Calculated properties

Crystal  Space group  System  Method  Remark  C<sub>Q</sub>(²⁵Mg) [MHz]  Spin density integrated over the atom's Voronoi cell [electrons]
rock salt MgO  -  N on the O site complexed with Na on the Mg site (N<sub>O</sub>–Na<sub>Mg</sub>), charge 0, spin 1, about C2v symmetry, nucleus: Mg with 5 O at 1.99 to 2.09 Å and 1 N at 2.19 Å, 2.19 Å from the atom with the most spin  PBEsol on HSE06 geometries  -  0.62  0.026
4H-SiC  -  Mg on the Si site complexed with Ti on the Si site (Mg<sub>Si</sub>–Ti<sub>Si</sub>), 4H polytype, charge -1, spin 1/2, on the quasi-cubic site of Si and the quasi-cubic site of Si, about C1 symmetry, nucleus: Mg with 4 C at 2.07 to 2.18 Å, part of the defect, 2.18 Å from the atom with the most spin  DD-PBE0 on HSE06 geometries  -  14.6  0.050
β-Si3N4  P63/m  Al on Si's site next to Mg on Si's site, charge 0, spin 1/2, about C1 symmetry, nucleus: Mg with 4 N at 1.91 to 2.05 Å, part of the defect, 2.05 Å from the atom with the most spin  PBEsol on HSE06 geometries  -  -15.2  -0.002
cubic diamond (C)  -  substitutional Mg impurity complexed with a substitutional Si impurity (Mg<sub>C</sub>–Si<sub>C</sub>), charge +1, spin 1/2, about Cs symmetry, nucleus: Mg with 9 C at 1.82 to 2.12 Å and 1 Si at 2.23 Å, part of the defect, 1.85 Å from the atom with the most spin  PBEsol on HSE06 geometries  probably depends on the cell's size  -8.68  0.020